Simulation summary

compound & system & theory & remark & segregation energy from substitutional solution in bulk copper (negative when the solute is bound) [eV] \\
\hline
Zn at the Σ27 (115)[1-10] symmetric tilt grain boundary in fcc Cu & substituting for Cu 0.3 Å from the boundary plane, one solute atom per 1.00 nm² & DFT-r2SCAN & this method missed its lab check & 0.00 \\